Task: estimate the binary-encounter-Bethe (BEB) theory on Hartree-Fock orbitals with an ωB97M-V threshold result for gaseous RhH(PF3)4 (name: hydridotetrakis(trifluorophosphine)rhodium) (remark: not checked against measurements; Hartree-Fock's electronic state may differ from DFT's).
Answer: total electron-impact ionization cross section at 70 eV 22.3 Å², total electron-impact ionization cross section at 100 eV 23.9 Å², total electron-impact ionization cross section at 200 eV 21.9 Å², total electron-impact ionization cross section at 500 eV 14.5 Å² and total electron-impact ionization cross section at 1000 eV 9.21 Å²

Q: What does rev-vdW-DF2 give for HgCl2(s) (molecular crystal, space group Pnma, Z = 4) (remark: this method missed its lab check on differences between like compounds; melting and decomposition are ignored; this functional's sublimation energies depend on the pseudopotentials)?
A: The log10 of the vapor pressure in Pa (25 °C) is -0.2, the log10 of the vapor pressure in Pa (50 °C) is 0.8, the log10 of the vapor pressure in Pa (100 °C) is 2.4, the log10 of the vapor pressure in Pa (150 °C) is 3.6 and the sublimation temperature at a vapor pressure of 1 Torr is 364 K.

Task: estimate the r2SCAN-D4//ωB97X-D3(BJ) result for the gas-phase dissociative electron attachment e⁻ + SeBr(NH2) → SeBr + NH2⁻ (remark: not checked against measurements).
Answer: thermochemical threshold energy at 0 K 1.89 eV

Q: What does rev-vdW-DF2 give for N2H4* → 2 NH2* on NH-precovered Ru(0001) (9.8 NH/nm²) (lateral cell area: 1.02 nm²) (remark: this method missed its lab check on clean surfaces' barriers; the barrier may be too high, as the path starts above the reactants' lowest state; the layer rearranges into a higher form than its reference, and a lower one may exist)?
A: The energy of the transition state less that on the clean surface, both relative to the gas is 1.21 eV.

Q: What does scalar-relativistic LDA give for an isolated pair of neutral Ba atoms (lowest electronic state found, relative to the separate atoms) (remark: not checked against measurements)?
A: The interaction energy (0.8 Å apart) is 799.3 eV, the interaction energy (0.9 Å apart) is 515.4 eV, the interaction energy (1 Å apart) is 344.5 eV, the interaction energy (1.1 Å apart) is 239.7 eV, the interaction energy (1.2 Å apart) is 171.1 eV and the interaction energy (1.3 Å apart) is 124.0 eV.

Task: estimate the HSE06 result for As substituting for N (As_N) in wurtzite AlN (charge +2, spin 1, about Cs symmetry, nucleus: N with 4 Al at 1.85 to 1.91 Å, 3.13 Å from the atom with the most spin, mean of 2 alike).
Answer: isotropic ¹⁴N hyperfine coupling a 4.17 MHz, axial ¹⁴N hyperfine coupling b (A∥ = a + 2b) 2.73 MHz, quadrupole coupling eQVzz/h of ¹⁴N -0.47 MHz, field-gradient asymmetry η 0.66, net spin on the atom (in its Voronoi cell) 0.098 electrons and net s spin on the atom (in its PAW sphere) 0.004 electrons

Task: estimate the rev-vdW-DF2 result for the reaction Ti(N(CH3)2)3Cp(g) + 2 SiH2Cl2(g) → TiSi2(s) + CpH(g) + 3 CH3NCH2(g) + H2(g) + 4 HCl(g) (remark: this method missed its lab check, putting depositions too far uphill).
Answer: electronic reaction energy 7.06 eV, reaction free energy with each gas at 1 bar (200 °C) 2.49 eV, reaction free energy with each gas at 1 bar (300 °C) 1.65 eV and reaction free energy with each gas at 1 bar (400 °C) 0.81 eV

Q: What does B2GP-PLYP-D3(BJ)//ωB97X-D3(BJ) give for the gas-phase dissociative ionization e⁻ + Rh(acac)(C2H4) → Rh(acac)⁺ + C2H4 + 2 e⁻ (acac: acetylacetonato) (remark: not checked against measurements)?
A: The thermochemical threshold energy at 0 K is 8.97 eV.

Q: What does optB88-vdW//rev-vdW-DF2 give for the surface reaction of acac ligands with adsorbed NH3 to adsorbed Hacac and NH2 on Mo(321) (Hacac: acetylacetone (enol), acac: acetylacetonate) (remark: the same calculation in rev-vdW-DF2 missed its lab check)?
A: The activation barrier from the separately adsorbed reactants is 0.89 eV.

Task: estimate the r2SCAN+rVV10 result for a surface O atom (bonded to 4 Hf; 3.2 Å below the surface's top heavy atom; one of 2 alike) of amorphous HfO2 with 6.7 OH per nm² (remark: one small patch, and a learned potential made the glass).
Answer: shortest bond length O-Hf 2.00 Å and longest bond length O-Hf 2.79 Å

Task: estimate the r2SCAN result for Pt (Fm-3m) (in shear on (111) along [1-10], other stresses relaxed) (remark: not checked against measurements; a lower, probably false magnetic state was set aside; so low a stress is rough, and there may be a later peak; sensitive to the electronic smearing).
Answer: engineering shear strain at the peak stress 4.4 %

Task: estimate the PBE0-D3(BJ) result for gaseous CrO2Et2.
Answer: Cr-O distance (centre to ligand) 1.551 Å, Cr-C distance (centre to ligand) 1.961 Å, intrinsic atomic orbital charge on the central Cr 1.36 e and Bader charge on the central Cr 1.87 e

Q: What does optB88-vdW//rev-vdW-DF2 give for the loss of one H atom from adsorbed Ir(CH2CHCH2)2 to the Ir(211) surface, leaving Ir(CH2CHCH2)(CH2CCH2)* and H* (remark: this method puts whole depositions too far uphill)?
A: The reaction energy (each species adsorbed separately) is -0.27 eV.

Task: estimate the r2SCAN+rVV10 result for the reaction Si-O + HCl → Si-Cl + H-O of one molecule with one Si-O bond in organosilicate glass (SiCOH) with two methyl groups to three Si (modelled as Si27C18O45H54) (at one 1.63 Å bond picked for a low transition state, with the attacked Si bonded to 3 O and 1 C, and the leaving O to 2 Si at an angle of 140° to the bond, with the molecule beside it, before it reacts) (remark: the glass is a bond-switching model).
Answer: Bader charge of the attacked Si 3.15 e, Bader charge of the leaving O -1.64 e, Bader charge of the molecule's Cl -0.37 e and Bader charge of the transferred H 0.35 e

Task: estimate the scalar-relativistic r2SCAN result for a two-atom system of uncharged Cl and Tc in free space (lowest state found, a positive value means Tc is the positive end of the dipole).
Answer: dipole moment (0.25 Å apart) -0.97 D, dipole moment (0.3 Å apart) -1.23 D, dipole moment (0.35 Å apart) -1.91 D, dipole moment (0.4 Å apart) -1.59 D, dipole moment (0.45 Å apart) -1.51 D and dipole moment (0.5 Å apart) -1.66 D

Q: What does RPBE give for a vacant Al site (Va_Al) in tetragonal Al3Nb (I4/mmm) (D0_22 structure) (remark: the same calculation in r2SCAN missed its lab check on diffusion in compounds)?
A: The effective formation energy (stoichiometric crystal at 300 °C) is 1.75 eV.

Q: What does HSE06-D3//r2SCAN+rVV10 give for SiMe2(OMe)2 adsorbed on α-cristobalite SiO2(101) with 4.9 single silanols per nm² (adsorbed as the whole molecule, 0.61 per square nanometre) (remark: the same calculation in r2SCAN+rVV10 missed its lab check)?
A: The adsorption energy (negative if bound) is -1.10 eV.

Q: What does r2SCAN molecular dynamics give for the recoil ejection of S from the surface of bare zinc-blende ZnS(110) (7.819 eV S recoil perpendicular to and away from the surface, site 0.01 Å below the outermost atom, 3 S–Zn surface bonds, cell area 1.22 nm², 0 K, one run)?
A: The gain in potential energy (at 7.97 fs) is 0.79 eV, the gain in potential energy (at 16.72 fs) is 2.48 eV, the gain in potential energy (at 25.25 fs) is 3.96 eV, the gain in potential energy (at 38.03 fs) is 5.23 eV, the gain in potential energy (at 54.18 fs) is 5.81 eV and the gain in potential energy (at 77.17 fs) is 6.27 eV.

Q: What does optB88-vdW//rev-vdW-DF2 give for the reaction CH3CH(CH2)NC(CH3)O* → CH3CH(CH)NC(CH3)O* + H* on Co(0001) (remark: the same calculation in rev-vdW-DF2 missed its lab check)?
A: The activation barrier from the adsorbed reactant is 0.53 eV.

Q: What does rev-vdW-DF2 give for the band of the rock of PH2 bonded to Si (one mode per cell) at the reacting site after the step PH3(g) → PH2* + H* (at the two atoms of one dimer (bare Si and bare Si)) on Si(001)-2×1 surface without adsorbates (A_cell = 2.4 nm²) (remark: the product may have lower forms)?
A: The harmonic wavenumber is 673 cm-1.

Task: estimate the PBEsol result for w-AlN:Sc with Sc at 41.7% of cation sites (σ = 0, monodomain, single SQS configuration, Al28Sc20N48).
Answer: piezoelectric constant e31 -0.83 C/m², piezoelectric constant e15 -0.20 C/m² and piezoelectric constant e31,f of a clamped film -3.90 C/m²

Q: What does r2SCAN+rVV10 give for 2-atom Co cluster on the Cu(111) surface (lowest-energy structure lying parallel to the surface)?
A: The shortest Co-Co distance within the cluster is 2.37 Å, the shortest distance to a surface Cu atom is 2.37 Å, the net Bader charge on the cluster is 0.30 e, the net Hirshfeld spin moment on the cluster is 4.2 μB and the adhesion energy against the free cluster frozen in this shape (positive if bound) is 4.75 eV.

Task: estimate the B2GP-PLYP-D3(BJ)//ωB97X-D3(BJ) result for gaseous RuH3⁻ (singlet, anion of: ruthenium trihydride) (remark: a ground state's spin is unsure).
Answer: electronic energy of the triplet relative to the singlet 0.15 eV and electronic energy of the quintet relative to the singlet 0.67 eV

Task: estimate the PBE0-D3(BJ)/SMD//B3LYP-D4 result for NH3-assisted hydrolysis of the Ga–O bond in the Ga2O3 cluster model Ga(OH)2(H2O)-OGa(OH)2(H2O) in aqueous solution (1 M etchant, +3 explicit H2O, hydrolytic cleavage) (remark: this method missed its lab check; the change with temperature is unreliable; the metal has fewer neighbors than in many solids, so may react far more easily than its film; the metal may hold too few waters; ωB97M-V's barriers on metals are below measured ones; forms with a further bridge, which can be much lower, were left out).
Answer: log10 of the Eyring rate per bond in s⁻¹ (80 °C, 1 mol/L of etchant) 7.7

Q: What does LAK on r2SCAN geometries give for an In atom (bonded to 5 O and 1 H; to 6 O without the defect; 2.15 Å from the defect) at an O vacancy holding two H (charge +2; as one H on metal and a hydroxyl; the missing O was bonded to 2 In, 1 Ga and 1 Zn; nearest metals Zn at 1.9 Å, In at 2.2 Å, Ga at 2.4 Å, In at 2.6 Å and Zn at 3.2 Å) in amorphous In-Ga-Zn oxide (In:Ga:Zn = 2:1:2) (remark: such values missed their lab check, which had only other elements; a learned potential made the glass)?
A: The quadrupole coupling C_Q of ¹¹⁵In is 215 MHz.

Q: What does LC-ωPBE-D3(BJ)/SMD//B3LYP-D4 give for the aqueous cleavage of the Si-Ge bond of SiH2(GeH3)-GeH3 (a cluster model of SiGe) by NH2O⁻ (3 further explicit waters, etchant at 1 mol/L, associative path) (remark: this method missed its lab check; the change with temperature is unreliable; ωB97M-V's barriers for Ge and SiGe are far above those from measured etch rates)?
A: The log10 of the Eyring rate per bond in s⁻¹ (80 °C, 1 mol/L of etchant) is 0.3.

Q: What does HSE06-D3//r2SCAN+rVV10 give for W(CO)6 precursor or reactant on an unpassivated α-Al2O3(0001) surface (adsorbed as the whole molecule, 0.73 per square nanometre) (remark: not checked against measurements)?
A: The adsorption energy (negative if bound) is -1.38 eV.

Task: estimate the r2SCAN result for cubic C (Fd-3m) (under equibiaxial tensile strain in the (111) plane, relaxed along the normal).
Answer: biaxial modulus (at small strain) 1294 GPa

Task: estimate the scalar-relativistic r2SCAN result for an isolated pair of neutral Ne and Mg atoms (lowest electronic state found, spin-unrestricted) (remark: spin-contaminated, so the true ground state's may differ).
Answer: net number of unpaired spins (0.1 Å apart) 2

Task: estimate the r2SCAN+rVV10//rev-vdW-DF2 result for the formation of Al(N(CH3)2)3* and Br* from Al(N(CH3)2)3Br* on the Al3Ti(110) slab terminated by Al atoms (remark: the same calculation in rev-vdW-DF2 missed its lab check).
Answer: activation barrier from the adsorbed reactant 0.81 eV

Task: estimate the r2SCAN+rVV10 result for a free-standing (101) film of 4 cation layers cut from anatase (I41/amd) TiO2 (2×1 cell, with 5 H2O taken up on each face per 39 Å² cell) (remark: not checked against measurements).
Answer: mean bond length of O bound to 2 cations (at the surface) 1.88 Å, mean Bader charge of O bound to 2 cations (at the surface) -1.14 e, mean bond length of O bound to 3 cations (at the surface) 1.96 Å, mean Bader charge of O bound to 3 cations (at the surface) -1.19 e, mean Bader charge of H2O bound to no cations (at the surface) 0.01 e and mean bond length of H2O bound to 1 cation (at the surface) 2.17 Å

Task: estimate the B2GP-PLYP-D3(BJ)//ωB97X-D3(BJ) result for the gas-phase ion-pair formation e⁻ + AlMe(OH) → AlMe⁺ + OH⁻ + e⁻ (remark: not checked against measurements).
Answer: thermochemical threshold energy at 0 K 9.94 eV